First-principles data

bare CoSi2(111), ending in a Si-Co-Si trilayer, surface Co atom (bonded to 7 Si, and to Si of the adsorbate; 0.4 Å below the adsorbate-free surface's top heavy atom) beside reacted SiCl4 (split into Cl2Si (on Co) and 2 × Cl (on Co and Si)), coverage 0.91 per nm² by r²SCAN ΔSCF on r²SCAN+rVV10 geometries (remark: its lab check passed, but had no case like this; its calibration, in a metal, may not carry over; other products may be lower) -> core-level Co 2p3/2 binding energy (from the Fermi level, calibrated to one measured line) 778.98 eV
amorphous In-Zn mixed oxide with a molar In-to-Zn ratio of 1:1, O atom (neighbours Zn at 1.96 Å (which has 4 O), In at 2.02 Å (5 O), In at 2.14 Å (6 O)), defect-free, quenched sample 1, 1 eV broadening, energy scale calibrated to ZnO's measured peak by r²SCAN with half a core hole (remark: such values missed their lab check; a learned potential made the glass) -> onset of the O K-edge absorption (where the cross-section reaches 0.25 Mb) 530.97 eV, centroid of the O K-edge absorption (over 528 to 548 eV) 538.43 eV, peak energy of the O K-edge absorption (1st of 3 peaks) 533.8 eV, peak energy of the O K-edge absorption (2nd of 3 peaks) 536.3 eV, peak energy of the O K-edge absorption (3rd of 3 peaks) 539.7 eV
beta-Ga2O3, Ag_Ga, on the Ga site with 6 O neighbours at a mean 2.00 Å, net spin 1 μB at charge +1 and 2 μB at charge 0 by DD-r²SCAN (remark: the host also self-traps holes; such values missed their lab check) -> vertical emission energy if radiative (hole capture at charge 0) 0.52 eV, vertical photoionization energy (hole release from charge +1) 2.57 eV
Mo(C2H5)F* → Mo(C2H5)* + F* on Mo(110) by harmonic transition-state theory on rev-vdW-DF2 (remark: this method missed its lab check on barriers) -> log10 of the forward rate constant in s⁻¹ (200 °C) 5.5, log10 of the forward rate constant in s⁻¹ (300 °C) 6.8, log10 of the forward rate constant in s⁻¹ (400 °C) 7.7, log10 of the backward rate constant in s⁻¹ (300 °C, per site at unit coverages) 11.2
amorphous SiO2 with 4.1 OH/nm², band of the antisymmetric Si-O stretch of O bonded to C and Si (mixed with the skeletal bend at Si bonded to C and three O; one mode per cell) at the reacting site after the step O-H* + SiPh(OMe)3 → O-SiPh(OMe)2* + MeOH, 1.5 nm² cell by r²SCAN+rVV10 (remark: one small patch, and a learned potential made the glass; the product may have lower forms) -> mean length of the stretching bonds 1.630 Å, Cartesian force constant between the bond's two atoms (along the bond) 25.5 eV/Å², share of the named motion in the band 57 %
Si0.5Ge0.5(100)-(2×1):Cl (one Cl per dimer atom), etch step (*Ge)SiCl3 → *GeCl + SiCl2(g) (SiCl2 leaving; once the site has reacted with 2 Cl2), at the Si that starts bonded to Cl at 2.07, Cl at 2.07, Cl at 2.08, Cl at 2.69 and Ge at 2.55 Å, whose 2.07 Å bond breaks, whose 2.55 Å bond breaks, 1.22 nm² cell by HSE06-D3(BJ)//r²SCAN+rVV10 (remark: includes the strain of a crowded layer; its k-points omit Γ, so the gap may be too wide; may include the relief of strain in an etched pit; one random arrangement of the alloy; other bonds change too) -> calculated gap of the thin slab with its surface states (after the step, with any gaseous product gone) 1.97 eV, highest occupied level of the slab (after the step, with any gaseous product gone, relative to vacuum) -6.76 eV, lowest unoccupied level of the slab (after the step, with any gaseous product gone, relative to vacuum) -4.80 eV
monoclinic hafnium(IV) oxide, substitutional Tc impurity at the Hf site, spin magnetic moments of 2 and 3 μB in charge states +1 and 0, respectively by HISS (remark: from an extrapolated curve; such barriers missed their lab check, and real ones can be far lower) -> classical capture barrier from the configuration-coordinate curves (electron capture at charge +1) 1.69 eV
the aqueous cleavage of the Si-O bond of Si(OSiH3)F2-OSiH3 (a cluster model of SiO2) by HO2⁻ (keeping its O-O bond), 3 further explicit waters, etchant at 1 mol/L, an alternative to the lowest path found, associative path by ωB97M-V/SMD//B3LYP-D4 (remark: this method missed its lab check; rough, as a constrained structure stands in for a saddle) -> Gibbs energy barrier at 25 °C (largest rise from the reactants or any minimum reached first) 74.1 kJ/mol
the aqueous cleavage of the Ta-O bond of TaO(OH)2-OTaO(OH)2 (a cluster model of Ta2O5) by H2O2 (keeping its O-O bond), 3 further explicit waters, etchant at 1 mol/L, a path on which the metal first binds the new group by LC-ωPBE-D3(BJ)/SMD//B3LYP-D4 (remark: this method missed its lab check; the change with temperature is unreliable; the metal has fewer neighbors than in many solids, so may react far more easily than its film; the metal may hold too few waters; ωB97M-V's barriers on metals are below measured ones; forms with a further bridge, which can be much lower, were left out) -> log10 of the Eyring rate per bond in s⁻¹ (80 °C, 1 mol/L of etchant) 3.5
bare (111)-oriented silver surface, ordered monolayer of the thiol C6H5F9S (R-SH → RS* + ½ H2, R = 1H,1H,2H,2H-perfluorohexyl) by r²SCAN+rVV10 on rev-vdW-DF2 geometries (remark: this kind of calculation missed its lab check; without the metal adatoms that real thiolates bind) -> packing density with the lowest energy per molecule (out of 2.32, 2.78 and 3.47) 2.32 molecules/nm²
amorphous TiO2 with 4.1 OH/nm², reaction [C4H9S]* + TiCl4 → Cl* + [C4H9S]TiCl3 at a full inhibitor layer of butanethiol (bound by BuSH + OH* → C4H9S* + H2O; 2.7 per nm²), 1.46 nm² cell by ωB97M-V//r²SCAN+rVV10 (remark: not checked against measurements; one patch of a glass that a learned potential made) -> reaction energy (from the separated reactants to the separated products) 0.36 eV
pseudomorphic Ru film on Mo(100) by DFT-PBEsol (remark: the same calculation in r2SCAN+rVV10 missed its lab check on wetting) -> energy per atom to add monolayer 1 from the unstrained bulk metal (negative if it wets) -0.39 eV, energy per atom to add monolayer 2 from the unstrained bulk metal 0.94 eV, energy per atom to add monolayer 3 from the unstrained bulk metal 0.55 eV, change in surface energy from the first monolayer, against the bulk metal -0.63 J/m², binding energy per atom of the first monolayer against free atoms (positive if bound) 8.16 eV, energy per atom to bury the first monolayer under the substrate's top layer 0.81 eV
Al3Sc (space group Pm-3m), L12 structure, in tension along [111], other stresses relaxed by DFT-r2SCAN -> transverse strain (along [1-10], at 15% tensile strain) -1.3 %, transverse strain (along [1-10], at 17.5% tensile strain) -1.5 %, transverse strain (along [1-10], at 20% tensile strain) -1.6 %, transverse strain (along [1-10], at 22.5% tensile strain) -1.7 %, transverse strain (along [1-10], at 25% tensile strain) -1.8 %
clean Mo(110) vs. amorphous SiO2 with 4.1 OH/nm², initial uptake of tetrakis(dimethylamido)molybdenum after the inhibitor acetic acid (100 Pa; a full layer wherever it stays), precursor at 10 Pa by transition-state theory on r²SCAN+rVV10 (no better than guessing on published processes) (remark: this method missed its lab check on sticking probabilities; first steps on ideal surfaces, not a film's selectivity; one patch of a glass that a learned potential made; the limits are for a further step that takes 1 s or no time; the slab has a lower form; this approach missed its lab check on selectivity; uptake on SiO2 is rough) -> lower limit of log10 of the uptake rate on Mo(110) over that on SiO2 (150 °C) -0.8, upper limit of log10 of the uptake rate on Mo(110) over that on SiO2 (150 °C) 3.3
AlH(CH3)/θ-CuAl2(001) (Al termination, CH3 precoverage 6.8 nm⁻²), 1.46 nm² cell by r²SCAN+rVV10//rev-vdW-DF2 (remark: the same calculation in rev-vdW-DF2 missed its lab check on clean surfaces; the surface itself rearranges; the layer rearranges into a higher form than its reference, and a lower one may exist) -> formation energy (against Al(s) and CH4(g)) 0.39 eV, change in adsorption energy from the clean surface (positive if weaker) 0.36 eV
O adatom on Ir(211) precovered with 7.7 O atoms per nm², 1.82 nm² cell by r²SCAN+rVV10//rev-vdW-DF2 (remark: the same calculation in rev-vdW-DF2 missed its lab check on clean surfaces) -> formation energy (against H2O(g) and H2(g)) 1.08 eV
SiCl3CH3* → CH3* + SiCl3* over the Si-terminated (011) facet of IrSi (b < a < c) by optB88-vdW//rev-vdW-DF2 (remark: the same calculation in rev-vdW-DF2 missed its lab check; only an estimate, as no saddle converged) -> activation barrier from the adsorbed reactant 1.32 eV, energy of the transition state relative to the gas-phase reactant 0.74 eV
H-covered Si(001)-2×1 with unrebonded SB steps, reaction SiH2(g) + H* → SiH3* (insertion in a surface bond) at a surface Si atom at a step's edge, 4.73 nm² cell by RPBE//r²SCAN+rVV10 (remark: not checked against measurements; a structure isn't fully relaxed) -> adsorption energy before reaction (negative if bound) -0.56 eV, reaction energy (from the separated reactants to the product) -2.16 eV
amorphous indium gallium zinc oxide with an atomic ratio of In:Ga:Zn = 1:1:2, Zn atom (neighbours O at 1.91, 1.96 and 1.99 Å; H at 1.69 Å; nearest metal Zn at 2.87 Å; 1.69 Å from the defect) at interstitial H (charge -1; as H on metal; nearest metals Zn at 1.7 Å, Zn at 1.7 Å, Zn at 2.7 Å, In at 2.9 Å and Zn at 3.0 Å) by HSE06 ΔSCF on r²SCAN geometries (remark: not checked against measurements; a learned potential made the glass; usually not the lowest form at this charge; without the cell's charged background, about 0.2 eV higher per unit of positive charge) -> core-level Zn 2p binding-energy shift (relative to its element's mean in the defect-free film) -0.10 eV
reaction Si(CH3)2(N(C(CH3)(NCH3))(CH3))* → Me-amd* + Si(CH3)2* on Ni(111), Me-amd: N,N'-dimethylacetamidinate by RPBE//rev-vdW-DF2 -> activation barrier from the adsorbed reactant 0.26 eV
Heusler AlAu2Sc by RPBE (remark: not checked against measurements; the lattice has imaginary phonons at 295 K in one or more functionals) -> squared Drude plasma energy 35.7 eV²
Si2V (space group P6222), Ge_Si by r²SCAN + defect scattering theory (remark: not checked against measurements; only the initial slope, as a whole at.% may add far less) -> residual resistivity in the dilute limit (averaged over directions) 2.41 μΩ cm per at.%, residual resistivity in the dilute limit (along a) 3.07 μΩ cm per at.%, residual resistivity in the dilute limit (along c) 1.08 μΩ cm per at.%
(10-14) MgCl2 surface, reaction Mg* + Cl* + NH3(g) → Mg(NH2)* + HCl(g) at a top Mg atom (originally bonded to 5 Cl), 1.56 nm² cell by rev-vdW-DF2//r²SCAN+rVV10 (remark: not checked against measurements) -> reaction energy of the ligand's uptake 0.91 eV
θ-Al2O3 (space group C2/m), vacancy of Al, charge 0, spin 3/2, on the Al site with 4 O at a mean 1.77 Å, about C2 symmetry, nucleus: Al with 6 O at 1.85 to 2.02 Å, 1.9 Å from the atom with the most spin, mean of 4 alike by r²SCAN on HSE06 geometries (remark: the ground state is unsure; the isotropic part lacks core polarization) -> isotropic ²⁷Al hyperfine coupling a -8.17 MHz, axial ²⁷Al hyperfine coupling b (A∥ = a + 2b) 0.35 MHz